We ran DFT (PBEsol) on In2TaTi3 (space group P-3m1, trigonal) and found that its density of states N(E) averaged over approximately E_F ± 0.2 eV is 0.736 states/eV per atom, its Voigt–Reuss–Hill shear modulus is 53.59 GPa, its Hill Young's modulus E_H is 141.4 GPa, its second-order elastic constant C11 is 207.6 GPa, its second-order elastic constant C12 is 119.0 GPa and its second-order elastic constant C13 is 71.26 GPa.
We ran hybrid DFT (HSE06) on a (110)-oriented surface of Cu9Ag (space group P4/m, tetragonal) (thickness t = 12.2 Å) (remark: doubtful) and found that its density of states N(E) averaged over approximately E_F ± 0.2 eV is 0.220 states/eV per atom.
We ran DFT (r2SCAN) on a (110)-oriented surface of InPdMg3 (space group C2/m, monoclinic) (thickness t = 8.3 Å) (remark: doubtful) and found that its density of states N(E) averaged over approximately E_F ± 0.2 eV is 0.307 states/eV per atom.
We ran DFT (PBEsol) on CrWB (space group Immm, orthorhombic) and found that its density of states N(E) averaged over approximately E_F ± 0.2 eV is 0.487 states/eV per atom.
When the (110) surface of Sc2FeAg (space group P4/mmm) (6.6 Å film) is calculated with DFT (LDA) (remark: doubtful), the density of states N(E) averaged over approximately E_F ± 0.2 eV is 1.071 states/eV per atom.
We ran hybrid DFT (HSE06) on a (001)-oriented surface of SnNi8As2 (space group P-1, triclinic) (thickness t = 12.0 Å) and found that its density of states N(E) averaged over approximately E_F ± 0.2 eV is 0.442 states/eV per atom.
We ran rev-vdW-DF2 on the (100) surface of YbNi2Ge2 (space group I4/mmm) (6.0 Å film) (remark: doubtful) and found that its density of states N(E) averaged over approximately E_F ± 0.2 eV is 0.613 states/eV per atom.
When AlPd2Y3 (space group P4/mmm, tetragonal) is calculated with DFT (PBEsol), the density of states N(E) averaged over approximately E_F ± 0.2 eV is 0.641 states/eV per atom.
When a two-dimensional crystal of Nb2PtTe6 (space group C2/m, monoclinic) (1L) is calculated with r²SCAN+rVV10, the density of states N(E) averaged over approximately E_F ± 0.2 eV is 0.225 states/eV per atom.
We ran DFT (r2SCAN) on a (110)-oriented surface of Zr3GeO (space group Cmcm, orthorhombic) (thickness t = 13.4 Å) and found that its density of states N(E) averaged over approximately E_F ± 0.2 eV is 0.604 states/eV per atom.
When InCuPd2 (space group I4/mmm, tetragonal) is calculated with vdW-DF3-opt1, the density of states N(E) averaged over approximately E_F ± 0.2 eV is 0.248 states/eV per atom and the avg. Fermi velocity v_F is 10.18 10⁵ m/s.
When V7Si (space group I4/mmm, tetragonal) is calculated with BEEF-vdW, the density of states N(E) averaged over approximately E_F ± 0.2 eV is 1.402 states/eV per atom.
We ran DFT (PBEsol) on a (11-20)-oriented surface of Zr4C2SbS (space group P-6m2, hexagonal) (thickness t = 5.1 Å) and found that its density of states N(E) averaged over approximately E_F ± 0.2 eV is 0.497 states/eV per atom.
When CrIr5 (space group P4/mmm) is calculated with r²SCAN+rVV10, the density of states N(E) averaged over approximately E_F ± 0.2 eV is 0.866 states/eV per atom.
We ran hybrid DFT (HSE06) on Zn3Ni2Hf2 (space group C2/m, monoclinic) and found that its density of states N(E) averaged over approximately E_F ± 0.2 eV is 0.410 states/eV per atom.
We ran DFT (r2SCAN) on a two-dimensional crystal of MoV2S6 (space group C2/m, monoclinic) (number of layers: 2) (remark: doubtful) and found that its density of states N(E) averaged over approximately E_F ± 0.2 eV is 0.351 states/eV per atom.
We ran DFT (r2SCAN) on a (110)-oriented surface of Al5Ni2Rh2Ir (space group P4/mmm, tetragonal) (thickness t = 6.2 Å) and found that its density of states N(E) averaged over approximately E_F ± 0.2 eV is 0.436 states/eV per atom.
We ran DFT (LDA) on a (100)-oriented surface of InCu2Rh (space group I-4m2, tetragonal) (thickness t = 7.8 Å) (remark: doubtful) and found that its density of states N(E) averaged over approximately E_F ± 0.2 eV is 0.530 states/eV per atom.
We ran hybrid DFT (HSE06) on a (11-20)-oriented surface of Al2Pd4TiHf (space group P-6m2, hexagonal) (thickness t = 8.4 Å) and found that its density of states N(E) averaged over approximately E_F ± 0.2 eV is 0.484 states/eV per atom.
We ran DFT (r2SCAN) on WSc (space group P4/nmm, tetragonal) and found that its density of states N(E) averaged over approximately E_F ± 0.2 eV is 0.765 states/eV per atom and its avg. Fermi velocity v_F is 3.320 10⁵ m/s.
When a (0001)-oriented surface of W3Ti2 (space group R-3m, rhombohedral) (thickness t = 4.6 Å) is calculated with DFT (PBEsol), the density of states N(E) averaged over approximately E_F ± 0.2 eV is 0.773 states/eV per atom.
We ran r²SCAN+SOC on Nb8Mo (space group I4/mmm) and found that its density of states N(E) averaged over approximately E_F ± 0.2 eV is 1.298 states/eV per atom.
We ran WC on a (110)-oriented surface of Ru3Nb5 (space group P4/mmm, tetragonal) (thickness t = 4.5 Å) and found that its density of states N(E) averaged over approximately E_F ± 0.2 eV is 1.230 states/eV per atom.
When a (100)-oriented surface of BiNb5 (space group Cmmm, orthorhombic) (thickness t = 4.6 Å) is calculated with AM05 (remark: doubtful), the density of states N(E) averaged over approximately E_F ± 0.2 eV is 0.851 states/eV per atom.
When a (110)-oriented surface of Cu4BaP2 (space group C2/m, monoclinic) (thickness t = 11.4 Å) is calculated with hybrid DFT (HSE06), the density of states N(E) averaged over approximately E_F ± 0.2 eV is 0.236 states/eV per atom.
We ran DFT (LDA) on a film, in (0001) orientation, of CuPt2 (around 13 angstroms thick, outermost platinum swapped out for gold) and found that its density of states N(E) averaged over approximately E_F ± 0.2 eV is 0.568 states/eV per atom.
We ran DFT (LDA) on a (001)-oriented surface of Y5GeTe4 (space group I4/m, tetragonal) (thickness t = 6.0 Å) and found that its density of states N(E) averaged over approximately E_F ± 0.2 eV is 0.554 states/eV per atom.
When the (010) surface of TiCo (space group Pnma) (6.1 Å film) is calculated with DFT (r2SCAN), the density of states N(E) averaged over approximately E_F ± 0.2 eV is 1.143 states/eV per atom.
We ran DFT (PBEsol) on a (100)-oriented surface of Fe2GdB2 (space group I4/mmm, tetragonal) (thickness t = 3.6 Å) and found that its density of states N(E) averaged over approximately E_F ± 0.2 eV is 0.688 states/eV per atom, its spin polarization ratio near the Fermi energy is -31.20 % and its maximum site-projected spin moment is 6.802 μ_B.
When TiPd7 (space group I4/mmm) is calculated with hybrid DFT (HSE06), the density of states N(E) averaged over approximately E_F ± 0.2 eV is 0.494 states/eV per atom.
When the (11-20) surface of Ti6NO2 (space group P-31m) (7.7 Å film) is calculated with DFT (r2SCAN), the density of states N(E) averaged over approximately E_F ± 0.2 eV is 1.224 states/eV per atom.
When a (10-10)-oriented surface of In2ZnMg6 (space group P-62m, hexagonal) (thickness t = 21.0 Å) is calculated with hybrid DFT (HSE06) (remark: doubtful), the density of states N(E) averaged over approximately E_F ± 0.2 eV is 0.337 states/eV per atom.